First-principles data

Crystal, System, Method, Remark, Dissociation energy D_0 [eV]
gas-phase dissociation AlMe(NH3)⁺ → AlMe + NH3⁺, -, ωB97M-V//ωB97X-D3(BJ), not checked against measurements, 4.19
reaction CH2FCF2⁺(g) → C2HF3⁺(g) + H(g), "parent molecule: 1,1,2-trifluoroethyl radical", ωB97M-V//ωB97X-D3(BJ), not checked against measurements, 3.43
gas-phase dissociation Si(nPr)F3⁻ → SiF3⁻ + nPr, -, ωB97M-V//ωB97X-D3(BJ), not checked against measurements; the ion is at best metastable; a dipole-bound anion wouldn't show in this basis, 0.81
the gas-phase dissociation Ge(SH)3⁺ → Ge(SH)2⁺ + SH, -, ωB97M-V//ωB97X-D3(BJ), not checked against measurements, 3.25
gas-phase dissociation HfCpF2⁺ → HfF2⁺ + Cp, -, ωB97M-V//ωB97X-D3(BJ), not checked against measurements, 5.34
gas-phase dissociation SiMe2Ph⁺ → SiMePh⁺ + CH3, -, ωB97M-V//ωB97X-D3(BJ), not checked against measurements, 4.24
the gas-phase dissociation InF2I⁻ → InFI + F⁻, -, ωB97M-V//ωB97X-D3(BJ), not checked against measurements, 3.50
F atom loss from the rearranged gas-phase TiHF3⁺ ion to give TiHF2⁺, -, ωB97M-V//ωB97X-D3(BJ), not checked against measurements, 5.50
fragmentation [InH]⁺ → [In]⁺ + H (gas phase), -, ωB97M-V//ωB97X-D3(BJ), not checked against measurements, 0.22
gas-phase dissociation Rh(EtCp)2⁻ → Rh(EtCp)⁻ + EtCp, -, ωB97M-V//ωB97X-D3(BJ), not checked against measurements; a ground state's spin is unsure, 3.54
Ni(CO)(PH3)⁺ + CO dissociation channel of isolated Ni(CO)2(PH3)⁺, -, ωB97M-V//ωB97X-D3(BJ), "not checked against measurements; unsure, as CCSD(T) disagrees; the double hybrid and the other functionals disagree", 0.88
reaction OsBr3⁺(g) → OsBr2⁺(g) + Br(g), -, ωB97M-V//ωB97X-D3(BJ), not checked against measurements, 3.00
gas-phase fragmentation of the ZrHF⁻ anion to ZrH⁻ and atomic fluorine, -, ωB97M-V//ωB97X-D3(BJ), not checked against measurements, 6.88
the gas-phase dissociation Ru(C2Me2)(CO)3⁺ → Ru(C2Me2)(CO)2 + CO⁺, C2Me2: 2-butyne, ωB97M-V//ωB97X-D3(BJ), not checked against measurements; far from the other functionals, 8.60
gas-phase dissociation Ga(OMe)3⁻ → Ga(OMe)2 + OCH3⁻, -, ωB97M-V//ωB97X-D3(BJ), not checked against measurements, 2.91
dissociation of BiS⁺ into Bi and S⁺ in the gas phase, -, ωB97M-V//ωB97X-D3(BJ), not checked against measurements, 5.84
gas-phase dissociation HfCpMe2⁻ → HfCpMe + CH3⁻, -, ωB97M-V//ωB97X-D3(BJ), not checked against measurements; spin-contaminated, 3.29
gas-phase dissociation TaMe5⁻ → TaMe4⁻ + CH3, -, ωB97M-V//ωB97X-D3(BJ), not checked against measurements, 2.68
gas-phase dissociation EtSH⁺ → CH2CH2SH⁺ (rearranged) + H, parent molecule: ethanethiol, ωB97M-V//ωB97X-D3(BJ), not checked against measurements, 1.73
gas-phase dissociation AlMe3(NCMe)⁺ → AlMe3⁺ + MeCN, NCMe: acetonitrile, ωB97M-V//ωB97X-D3(BJ), not checked against measurements, 1.94
the gas-phase dissociation ScCl3(OMe2)⁺ → ScCl3⁺ + Me2O, -, ωB97M-V//ωB97X-D3(BJ), not checked against measurements, 2.47
gas-phase dissociation WO(OMe)2⁻ → W(OMe)2 + O⁻, -, ωB97M-V//ωB97X-D3(BJ), not checked against measurements; a ground state's spin is unsure, 6.24
the gas-phase dissociation GeClBr2⁺ → GeBr2 + Cl⁺, -, ωB97M-V//ωB97X-D3(BJ), not checked against measurements, 6.75
the gas-phase dissociation ZnEtCl⁻ → ZnCl⁻ + C2H5, -, ωB97M-V//ωB97X-D3(BJ), not checked against measurements, 0.99